First-principles data

silver tetrachloroaurate (AgAuCl4) in C2/c / r2SCAN+rVV10 / average phonon frequency of the Ag atoms 62 cm-1 / average phonon frequency of the Au atoms 115 cm-1 / average phonon frequency of the Cl atoms 188 cm-1
copper molybdenum selenide Cu2MoSe4 in I-42m, 600 K / r2SCAN+rVV10 / median speed of heat-carrying phonons along the highest-κ direction 1.6 km/s / median lifetime of phonons carrying heat along the best-conducting direction 8.7 ps